According to r2SCAN ΔSCF on r2SCAN+rVV10 geometries, a surface Ti atom (bonded to 8 Si, and to Cl of the adsorbate; 0.1 Å above the adsorbate-free surface's top heavy atom) beside intact adsorbed AlMe2Cl on bare C54-TiSi2(001) (coverage 0.64 per nm²) (remark: its lab check passed, but had no case like this; the thin slab distorts; the surface is metastable, as it has a lower form; at best metastable, as a reacted form is lower) has a Ti 2p3/2 core-level shift with respect to the substrate line of 0.75 eV, an initial-state component of the Ti 2p3/2 binding energy shift with respect to the substrate line of 1.13 eV and a Ti 2p3/2 core-level shift from the substrate line (final-state part only) of -0.38 eV.